[r2SCAN] Sn1 Ti3 [Pm-3m], ε_biax = -2.4% in the (110) plane: density of states within about 0.2 eV of the Fermi level = 1.218 states/eV per atom, energy relative to the unstrained cell = 16.78 meV/atom, mean in-plane stress, positive in tension = -6.335 GPa
[OFR2] Hf1 S6 Sn1 Ta1 [P3m1]: density of states within about 0.2 eV of the Fermi level = 0.263 states/eV per atom
[r2SCAN-L] Cr1 Pt6 W1 [P-6m2]: density of states within about 0.2 eV of the Fermi level = 1.033 states/eV per atom, spin polarisation near the Fermi level = 27.55 %, largest spin moment on one atom = 3.222 μB
[r2SCAN] Sr4AuZn3 [Pmm2], -3% biaxial strain in the (001) plane, other dimensions held: density of states within about 0.2 eV of the Fermi level = 0.720 states/eV per atom, mean in-plane stress, positive in tension = -2.415 GPa
[EV93] Hf1 Nb1 O4 [I-4m2]: density of states within about 0.2 eV of the Fermi level = 0.876 states/eV per atom
[LDA] Ga1 P5 Sc2 Y2 [R-3m]: density of states within about 0.2 eV of the Fermi level = 0.179 states/eV per atom
[AM05+SOC] Al1 Cu1 Fe1 Ti1 [F-43m]: density of states within about 0.2 eV of the Fermi level = 0.792 states/eV per atom
[LDA] AgBi [Cmcm], on the lattice of AgSn: density of states within about 0.2 eV of the Fermi level = 0.358 states/eV per atom, mean Fermi velocity = 10.95 10⁵ m/s
[r2SCAN] Al1 Fe2 Si1 [P4/mmm]: density of states within about 0.2 eV of the Fermi level = 0.838 states/eV per atom, mean Fermi velocity = 2.832 10⁵ m/s, shear modulus (Hill average) = 148.0 GPa, Young's modulus (Hill average) = 366.5 GPa, elastic constant C11 = 405.4 GPa, elastic constant C12 = 154.6 GPa
[r2SCAN] Hf1 N1 Sc1 [P-6m2]: density of states within about 0.2 eV of the Fermi level = 0.358 states/eV per atom
[r2SCAN+D3(BJ)] As2 Ga2 N1 Sb1 [Imm2]: density of states within about 0.2 eV of the Fermi level = 0.288 states/eV per atom
[HSE06] In1 Li3 [I4/mmm]: density of states within about 0.2 eV of the Fermi level = 0.348 states/eV per atom, mean Fermi velocity = 9.750 10⁵ m/s, shear modulus (Hill average) = 14.86 GPa, Young's modulus (Hill average) = 37.30 GPa, Poisson's ratio (Hill average) = 0.255, longitudinal speed of sound in a polycrystal = 3.833 km/s
[WC] Ag1 In1 Sn1 [C2/m], +2% strain applied along the [001] axis: density of states within about 0.2 eV of the Fermi level = 0.469 states/eV per atom
[r2SCAN-L] Co1 Ge2 Pd1 Si2 [R-3m]: density of states within about 0.2 eV of the Fermi level = 0.251 states/eV per atom
[PBEsol] P1 Pt5 Ti1 [P4/mmm], ε_biax = +2% in the (001) plane: density of states within about 0.2 eV of the Fermi level = 0.662 states/eV per atom, energy relative to the unstrained cell = 11.96 meV/atom, mean in-plane stress, positive in tension = 6.085 GPa
[PBEsol] O1 Y3 Zr1 [Pm-3m]: density of states within about 0.2 eV of the Fermi level = 1.139 states/eV per atom, shear modulus (Hill average) = 38.60 GPa, Young's modulus (Hill average) = 99.94 GPa, elastic constant C11 = 108.6 GPa, elastic constant C12 = 67.26 GPa, elastic constant C44 = 58.56 GPa
[LDA] Al1 Au1 B4 [P6/mmm], under an applied pressure of 9 GPa: density of states within about 0.2 eV of the Fermi level = 0.136 states/eV per atom
[vdW-DF-cx] Br6 Cd1 Ta2 [C2/m]: density of states within about 0.2 eV of the Fermi level = 0.270 states/eV per atom
[HSE06] Ge1 Sc1 Si1 [Cmcm], using the ScAlGe cell parameters: density of states within about 0.2 eV of the Fermi level = 0.340 states/eV per atom
[mBEEF] As2 Ga1 Ni7 [I4/mmm], +2% equibiaxial strain in (001), other strain components zero: density of states within about 0.2 eV of the Fermi level = 0.461 states/eV per atom
[BEEF-vdW] Ga1 Hg1 S1 Se1 [P6_3mc]: density of states within about 0.2 eV of the Fermi level = 0.381 states/eV per atom
[AM05] Cu5 Pt1 [Cmmm], under an applied pressure of 5 GPa: density of states within about 0.2 eV of the Fermi level = 0.299 states/eV per atom
[r2SCAN] NbC [P-6m2], +0.8% uniaxial strain along [0001]: density of states within about 0.2 eV of the Fermi level = 0.797 states/eV per atom, mean Fermi velocity = 3.704 10⁵ m/s, energy relative to the unstrained cell = 1.278 meV/atom, uniaxial stress, positive in tension = 4.887 GPa
[WC+SOC] rock-salt ZnTe [Fm-3m]: density of states within about 0.2 eV of the Fermi level = 0.518 states/eV per atom, mean Fermi velocity = 6.185 10⁵ m/s